Simulation summary

The reaction O-SiH2(NHtBu)* + NH2 → O-SiH(NHtBu)* + NH3 (hydrogen abstraction by a radical; following O-H* + SiH2(NHtBu)2 → O-SiH2(NHtBu)* + tBuNH2; the grafted Si is bonded to one O of the surface) on hydroxylated α-cristobalite SiO$_2$(101) (single silanols, 4.9 OH/nm²) (cell area 1.63 nm²) was studied in r2SCAN+rVV10 (remark: charges from the smooth valence density), where its transition-state Bader charge of the reacting silicon atom equals 2.79 e, its transition-state Bader charge of the reacting hydrogen atom equals -0.45 e and its transition-state Bader charge of the reacting nitrogen atom equals -0.93 e.